GGA-PBEsol run on MgHg2Zn2Se5 in I-4m2, no. 119 finished: theoretical min. direct gap = 0.195 eV
GW (G₀W₀@r2SCAN) run on Ge3Se4O2 in P1, no. 1 finished: theoretical min. direct gap = 2.869 eV
HISS run on Zn2SnTe2Se2 in P2, no. 3, at 2 GPa finished: theoretical min. direct gap = 0.924 eV
HSE run on strontium aluminum niobate in I4/m, no. 87, +2.4% uniaxial strain along [110], other dimensions held finished: theoretical min. direct gap = 4.452 eV